When WReO₆ (tungsten rhenium oxide) (P4/mmm) (ε_[001] = +3%, uniaxial) is calculated with PBEsol (remark: doubtful), the min. O–1NN distance is 1.875 angstrom.
We ran LDA on theta-Al₂O₃ and found that its min. O–1NN distance is 1.751 angstrom and its largest O–ligand distance in the first coordination shell is 1.982 angstrom.
When HfNbTi₂O₈ (hafnium niobium titanium oxide) (Cm) is calculated with PBEsol, the min. O–1NN distance is 1.797 angstrom and the largest O–ligand distance in the first coordination shell is 2.292 angstrom.
When LuScTa₂O₈ (lutetium scandium tantalum oxide) (P2) is calculated with PBEsol, the min. O–1NN distance is 1.893 angstrom and the largest O–ligand distance in the first coordination shell is 2.245 angstrom.
When PbRu₃O₈ (lead ruthenium oxide) (C2/m) is calculated with PBEsol, the min. O–1NN distance is 1.907 angstrom and the largest O–ligand distance in the first coordination shell is 2.361 angstrom.
We ran PBEsol on ordered Ba₀.₅Sr₀.₅TiO₃ (Cm) and found that its min. O–1NN distance is 1.876 angstrom and its largest O–ligand distance in the first coordination shell is 2.084 angstrom.
We ran PBEsol on beta-HfMo2O8 (C2/c) and found that its min. O–1NN distance is 1.692 angstrom and its largest O–ligand distance in the first coordination shell is 2.393 angstrom.
We ran PBEsol on γ-TaNO and found that its min. O–1NN distance is 1.912 angstrom and its largest O–ligand distance in the first coordination shell is 1.978 angstrom.
When Na2CO3 (C2/m) is calculated with PBE, the min. O–1NN distance is 1.301 angstrom and the largest O–ligand distance in the first coordination shell is 1.302 angstrom.
When Ge3SiO8 (C2/m) is calculated with PBEsol, the min. O–1NN distance is 1.787 angstrom and the largest O–ligand distance in the first coordination shell is 1.924 angstrom.
When Li3Cu4NbO8 (C2/m) is calculated with PBEsol, the min. O–1NN distance is 1.947 angstrom and the largest O–ligand distance in the first coordination shell is 2.185 angstrom.
We ran r2SCAN on Ge1 O8 Si2 Zr1 (C2/m) and found that its min. O–1NN distance is 1.759 angstrom and its largest O–ligand distance in the first coordination shell is 2.041 angstrom.
We ran r2SCAN on ordered Ge₀.₅Si₀.₅O₂ (Cc) and found that its min. O–1NN distance is 1.600 angstrom and its largest O–ligand distance in the first coordination shell is 1.743 angstrom.
When RbKHgO₂ (rubidium potassium mercury oxide) (I4mm) is calculated with PBE (remark: doubtful), the min. O–1NN distance is 2.002 angstrom and the largest O–ligand distance in the first coordination shell is 2.003 angstrom.